{"formula": "single gas-phase pair of neutral Ar and Sr atoms", "case": "most stable electronic state found, E = 0 for the dissociated atoms", "xc": "scalar-relativistic Hartree-Fock", "remark": "not checked against measurements", "interaction energy ΔE_int at 0.6 Å [eV]": 747.7, "interaction energy ΔE_int at 0.7 Å [eV]": 474.5, "interaction energy ΔE_int at 0.8 Å [eV]": 316.9, "interaction energy ΔE_int at 0.9 Å [eV]": 215.0, "interaction energy ΔE_int at 1 Å [eV]": 145.5, "interaction energy ΔE_int at 1.1 Å [eV]": 101.4}
{"formula": "splitting of surface-bound SiH₂Cl₂ into adsorbed SiH₂Cl and one chlorine adatom on the silicon-terminated (111) face of C54-structure TiSi₂ precovered with 8.8 extra silicon atoms per square nanometer", "case": "1.36 nm² surface supercell", "xc": "optB88-vdW//rev-vdW-DF2", "remark": "the same calculation in rev-vdW-DF2 missed its lab check on clean surfaces' barriers; it binds differently on the clean surface; the clean surface's value is doubtful", "ΔETS relative to the clean surface (gas-phase reference for both) [eV]": 0.69}
{"formula": "amorphous InGaZnO4", "case": "O atom (bonded to 3 In and 1 Ga; 2.65 Å from the defect) at an O vacancy holding two H (charge +2; as one H on metal and a hydroxyl; the missing O was bonded to 2 In and 1 Zn; nearest metals In at 2.0 Å, In at 2.3 Å, Zn at 2.7 Å, Ga at 3.4 Å and Ga at 3.6 Å)", "xc": "r2SCAN meta-GGA", "remark": "such values missed their lab check; a learned potential made the glass; the structure isn't a minimum in HSE06", "C_Q(¹⁷O) [MHz]": 1.97, "ηQ": 0.55}
{"formula": "C-doped t-ZrO₂ (P42/nmc, 3.12% C on cation sites)", "case": "σ = 0, single SQS configuration, Zr₃₁CO₆₄", "xc": "HSE06 on r2SCAN+rVV10 geometries", "remark": "not checked against measurements", "energy of the highest filled state with respect to the polar Pca2_1 phase's, with the anions as the alignment reference [eV]": -0.11, "CBM relative to the polar Pca21 phase's CBM, anion-aligned [eV]": 0.26}
{"formula": "hexagonal lanthanum oxide", "case": "Zn substitutional on La, net spin moment: 0 μB for charge -1, 1 μB for charge -2", "xc": "HISS", "remark": "one charge is never the lowest (negative U); one vibration describes it poorly; from an extrapolated curve; such barriers missed their lab check, and real ones can be far lower", "electron capture barrier Eb (classical, CCD, initial charge state q = -1) [eV]": 0.31, "Marcus barrier height for electron trapping at the defect with charge -1 [eV]": 0.27}
{"formula": "gaseous SiF3(OCH2CF3)⁻", "case": "doublet, anion of: trifluoro(2,2,2-trifluoroethoxy)silane", "xc": "ωB97X-D3(BJ)", "remark": "the ion is at best metastable", "maximum F-Si-O angle [deg]": 105}
{"formula": "cubic indium phosphide", "sg": "F4̄3m", "case": "glide on (111) with slip vector 1/2[11̄0], shuffle plane, 2% in-plane biaxial compression", "xc": "LDA on r2SCAN geometries", "remark": "not checked against measurements", "unstable stacking energy, atoms relaxed only perpendicular to the fault plane [mJ/m²]": 866}
{"formula": "CsCl-type LuPd", "sg": "Pm3̄m", "xc": "LAK", "remark": "not checked against measurements", "ρλ at constant λ [×10⁻¹⁶ Ω m²]": 8.39}
{"formula": "clean molybdenum (110) surface", "case": "reaction [C4H9S]* + HfCl4 → Cl* + [C4H9S]HfCl3 at a full inhibitor layer of butanethiol (bound by BuSH → C4H9S* + ½ H2; 5.9 per nm²), 1.54 nm² surface unit cell", "xc": "optB88-vdW//r2SCAN+rVV10", "remark": "not checked against measurements; from a constrained structure, not a true saddle; the top may be a constrained point on the way into the layer", "transition-state level, with the zero of energy at the separated reactants [eV]": 2.79}
{"formula": "orthorhombic disilicon dinitride oxide", "sg": "Cmc2₁", "case": "oxygen divacancy, charge 0, atom: N with 3 Si at 1.74 to 1.76 Å, 2.6 Å from the defect", "xc": "r2SCAN ΔSCF", "remark": "such values missed their lab check", "ΔEB(N 1s) relative to the perfect crystal [eV]": -0.16, "N 1s initial-state CLS vs. defect-free bulk [eV]": 0.18, "final-state contribution to the N 1s core-level shift relative to the perfect crystal [eV]": -0.34}
{"formula": "(101) surface of α-cristobalite SiO₂ with Si-CH₃ groups at a coverage of 4.9 nm⁻²", "case": "surface Si atom (bonded to 3 O, and to F of the adsorbate; 2.3 Å below the adsorbate-free surface's top heavy atom) beside reacted NF3 (split into CH3F2N (with CH3 from the slab, with no bond to the surface) and F (on Si)), surface concentration Γ = 0.61 nm⁻²", "xc": "r2SCAN on r2SCAN+rVV10 geometries", "remark": "other products may be lower", "initial-state Bader charge of Si (no core hole) [e]": 3.24, "final-state Bader charge of Si, including the core-hole charge [e]": 3.54}
{"formula": "the aqueous equilibrium C2H4O2S ⇌ C2H3O2S⁻ + H⁺", "case": "ligand, in any protonation state: thioglycolate", "xc": "PBE0-D3(BJ)/SMD//B3LYP-D4 with 12 explicit outer waters", "remark": "the method's mean absolute error on like measurements is 1.6 log units", "acid dissociation exponent at 25 °C": 4.1}
{"formula": "a-In₂O₃", "case": "O atom (bonded to 4 In at 2.13 to 2.29 Å), defect-free, melt-quenched sample 3", "xc": "r2SCAN with semicore states", "remark": "such values missed their lab check; a learned potential made the glass", "C_Q(¹⁷O) [MHz]": -2.08}
{"formula": "Al,Nb:HfO₂, orthorhombic Pbcn, 3.12% Al + 3.12% Nb on cation sites", "case": "σ = 0, single SQS configuration, Hf₃₀AlNbO₆₄", "xc": "HSE06 on r2SCAN+rVV10 geometries", "remark": "not checked against measurements", "energy of the highest filled state with respect to the polar Pca2_1 phase's, with the anions as the alignment reference [eV]": -0.30, "CBM relative to the polar Pca21 phase's CBM, anion-aligned [eV]": 0.22}
{"formula": "H-covered Ru(0001) (θ = 1 ML, fcc sites)", "case": "O atom (in C3H7O; bonded to C, and to 3 Ru of the surface) of reacted acetone (turned into C3H7O (with H from the slab, on Ru)), surface concentration Γ = 0.99 nm⁻²", "xc": "r2SCAN on r2SCAN+rVV10 geometries", "remark": "other products may be lower", "initial-state Bader charge of O (no core hole) [e]": -1.03, "final-state Bader charge of O, including the core-hole charge [e]": -0.70, "adsorbate's uptake of Bader electrons in response to core ionisation (overstates the charge transfer)": 0.57}
{"formula": "rhombohedral alumina", "sg": "R3̄c", "case": "corundum-type, isotropic in-plane tensile strain in (112̄0), zero stress normal to the plane", "xc": "r2SCAN meta-GGA", "remark": "past the first instability in r2SCAN", "in-plane Cauchy stress (σ1 + σ2)/2 under 10% biaxial strain [GPa]": 32.9, "in-plane Cauchy stress (σ1 + σ2)/2 under 12% biaxial strain [GPa]": 33.7, "in-plane Cauchy stress (σ1 + σ2)/2 under 14% biaxial strain [GPa]": 33.1, "in-plane Cauchy stress (σ1 + σ2)/2 under 16% biaxial strain [GPa]": 31.2}
{"formula": "excess carbon atom in a-Ti₄₂Si₈N₅₀", "case": "one simulation box, energy maximum along the lowest-barrier percolating route, surrounded by Ti at 1.99, 2.01 and 2.13 Å, before zero-point correction", "xc": "r2SCAN meta-GGA", "remark": "not checked against measurements; for H in metallic glasses such barriers are mostly above the measured ones; a learned potential made the glass", "activation energy of permeation (per atom, from diamond) [eV]": 2.65, "Ea,diff [eV]": 3.88}
{"formula": "gaseous GeHMe2Cl", "case": "name: chlorodimethylgermane", "xc": "ωB97X-D3(BJ)", "ZPE [eV]": 2.268}
{"formula": "silicon", "case": "Ag on a lattice site, charge -1, spin 1, about C3v symmetry, nucleus: Si with 4 Si at 2.36 Å, 5.94 Å from the atom with the most spin, mean of 6 alike", "xc": "r2SCAN on HSE06 geometries", "remark": "the ground state is unsure", "Voronoi spin population of the atom [electrons]": 0.035}
{"formula": "amorphous HfO2 on amorphous In3GaZn2O8", "case": "Zn atom (bonded to 3 O at 1.98 to 2.13 Å and 1 Ga at 2.48 Å; 3.0 Å from the defect's centre; 1.3 Å into the amorphous In3GaZn2O8 from the interface) at an O vacancy with added H (charge +1; 0.4 Å into the amorphous HfO2 from the interface) in a stack", "xc": "HSE06 ΔSCF", "remark": "atoms' shifts narrowly missed their lab check; one small model of the interface; atoms move off their sites; the passivant doesn't stay bonded at the defect", "ΔEB(Zn 2p) relative to the same atom in the defect-free system [eV]": 0.41}
{"formula": "vacant O site near the interface of the Hf₀.₅Zr₀.₅O₂/SiO₂ stack on the (001) face of Si", "case": "4.7 Å into the amorphous Hf0.5Zr0.5O2 from interface 3, the second interface of SiO2 with Hf0.5Zr0.5O2, at a site bonded to 2 Hf + 1 Zr, Fermi level at the VBM of Si, against O2 molecules", "xc": "HISS", "remark": "one site in one model; includes a wider rearrangement of the stack; not converged with the cell's size; not checked against measurements", "defect formation energy in charge state +1 [eV]": 5.90}
{"formula": "gaseous W(NtBu)2F2", "xc": "PBE0-D3(BJ)", "electric dipole moment [D]": 2.99, "HOMO level [eV]": -7.11, "computed frontier orbital energy gap [eV]": 6.05, "zero-point vibrational energy [kJ/mol]": 677.8, "standard-state entropy at 298 K [J/(mol K)]": 550, "harmonic vibrational frequency of the most intense IR band [cm-1]": 1308}
{"formula": "single gas-phase pair of neutral Lu and W atoms", "case": "most stable electronic state found, E = 0 for the dissociated atoms", "xc": "scalar-relativistic r2SCAN", "remark": "not checked against measurements; lacks spin-orbit coupling, which matters here", "interaction energy ΔE_int at 1.8 Å [eV]": 3.011, "interaction energy ΔE_int at 2 Å [eV]": -0.263, "interaction energy ΔE_int at 2.2 Å [eV]": -1.321}
{"formula": "dissociation step *CHCHO → *HCO + *CH on the (111) facet of Rh", "xc": "rev-vdW-DF2", "remark": "this method missed its lab check", "activation energy (Ea) relative to the adsorbed reactant state [eV]": 0.55}
{"formula": "solid C2H4Cl6Si2 (SMILES Cl[Si](Cl)(Cl)CC[Si](Cl)(Cl)Cl)", "case": "molecular crystal in the P21/c structure, primitive cell of 2 formula units", "xc": "rev-vdW-DF2", "remark": "this method missed its lab check on differences between like compounds; melting and decomposition are ignored; this functional's sublimation energies depend on the pseudopotentials", "log10(p_vap/Pa) at 0 °C": -0.6, "log10(p_vap/Pa) at 25 °C": 0.8, "log10(p_vap/Pa) at 50 °C": 2.0, "log10(p_vap/Pa) at 100 °C": 3.8, "T_sub at a vapor pressure of 1 Torr [K]": 327}
{"formula": "diamond-cubic Ge", "sg": "Fd-3m", "case": "He migration by the interstitial mechanism, path: the lowest for long-range travel, charge 0", "xc": "r2SCAN meta-GGA", "remark": "this method missed its lab check", "activation energy for migration under hydrostatic strain, volume change -1.5% [eV]": 0.636, "activation energy for migration under hydrostatic strain, volume change +1.5% [eV]": 0.600, "migration energy at -2% biaxial strain in the (001) plane for the most favorable orientation [eV]": 0.645, "migration energy at +2% biaxial strain in the (001) plane for the most favorable orientation [eV]": 0.584, "lowest migration barrier over all orientations with uniaxial stress along [110] giving -1% strain [eV]": 0.607, "lowest migration barrier over all orientations with uniaxial stress along [110] giving +1% strain [eV]": 0.593}
{"formula": "clean (111) surface of bixbyite Y₂O₃", "case": "reaction Y* + 3 HCl(g) + pyridine(g) → Y vacancy holding 3 H + YCl3(py)(g) (py = pyridine) at a top Y atom (originally bonded to 5 O), surface unit cell of 1.94 nm²", "xc": "RPBE//r2SCAN+rVV10", "remark": "not checked against measurements", "overall reaction energy, normalized per atom removed [eV]": -1.95}
{"formula": "Al on Mo's site in free-standing monolayer 2H-MoSe2", "xc": "HSE06 hybrid DFT", "remark": "such values missed their lab check", "charge-state transition level (+/0) referenced to the VBM [eV]": -0.04, "charge-state transition level (+/0) under the CBM [eV]": 2.02, "Fermi-level position of the +1/0 charge-state transition, with the vacuum level as zero [eV]": -5.76, "charge-state transition level (0/−) referenced to the VBM [eV]": 1.12, "charge-state transition level (0/−) under the CBM [eV]": 0.86, "Fermi-level position of the 0/-1 charge-state transition, with the vacuum level as zero [eV]": -4.60}
{"formula": "the reaction Mo(OH)* → MoO* + H* on Mo/Si-terminated tetragonal MoSi2(110)", "xc": "rev-vdW-DF2", "O-H bond length in the transition state (breaking bond) [angstrom]": 1.33, "ν_imag of the transition state (magnitude, slab frozen) [cm-1]": 1402, "Bader charge on the adsorbate in the transition state (net) [e]": -0.55, "E_ZPE(TS) − E_ZPE(IS) [eV]": -0.15}
{"formula": "single gas-phase pair of neutral Mg and Cu atoms", "case": "energetically most favorable electronic state identified", "xc": "scalar-relativistic r2SCAN", "HOMO level at 1.6 Å separation [eV]": -3.75, "HOMO level at 1.8 Å separation [eV]": -3.85, "HOMO level at 2 Å separation [eV]": -3.95, "HOMO level at 2.2 Å separation [eV]": -4.05}
{"formula": "(001)-oriented monoclinic HfO₂ after surface hydroxylation (7.6 × 10¹⁴ OH/cm² in bridging sites)", "case": "O atom (in C2H3O2; bonded to C; accepting 2 H bonds from O) of reacted acetic acid (split into C2H3O2 (on Hf) and H (on O)), surface concentration Γ = 0.95 nm⁻²", "xc": "HSE06 ΔSCF on r2SCAN+rVV10 geometries", "remark": "its lab check passed, but had no case like this; other products may be lower", "O 1s XPS peak position on a binding-energy scale zeroed at the adsorbate-free surface's vacuum level and calibrated with one measured line [eV]": 536.69, "XPS chemical shift of O 1s from the substrate component [eV]": 1.38}
{"formula": "reaction Ti(N(CH3)2)3(NH3)(Cp)* → Ti(N(CH3)2)2(NH3)(Cp)* + N(CH3)2* on N/Ti-terminated TiN(100)", "xc": "optB88-vdW//rev-vdW-DF2", "remark": "this method puts whole depositions too far uphill", "reaction energy with each species adsorbed separately [eV]": -0.41}